Computed values

* initially clean m-HfO<sub>2</sub>(-111) carrying 6.9 added HBr per nm², recoil ejection of HBr from the surface, kick along the outward normal to the group HBr as a whole, which has no covalent bonds to the surface and whose Br is outermost, 1.31 nm² cell at 0 K, one trajectory after a recoil of 0.3131 eV: r2SCAN molecular dynamics maximum restoring force on HBr 0.18 eV/Å, vertical displacement of HBr at maximum force 0.600 Å, HBr desorption angle, measured from the normal as it comes clear 14 deg, lateral kinetic energy of HBr as it clears the surface 0.01 eV, kinetic part of the HBr rovibrational energy at escape 0.00 eV, slab kinetic energy as HBr clears the surface 0.02 eV